DFT results

Formula  System  Method  Remark  Result
m-Hf0.5Zr0.5O2 (010) slab in vacuum (P21/c, 4 cation layers)  alternating Hf and Zr planes, bare surfaces  r2SCAN+rVV10  not checked against measurements; the film left that phase as it relaxed, and what it became depends on the search  excess stress per surface in the direction of the 5.11 Å cell edge (positive values tensile) 2.05 N/m; excess stress per surface transverse to the 5.11 Å cell edge (positive values tensile) 5.93 N/m; magnitude of the shear component of the excess stress per face along the 5.11 Å axis 0.59 N/m
the gas-phase reaction Ru(dmbd)(CO)3 → Ru(CO)3 + dmbd  dmbd: 2,3-dimethylbutadiene  r2SCAN+rVV10//PBE0-D3(BJ)  not checked against measurements  298 K enthalpy of reaction 286.6 kJ/mol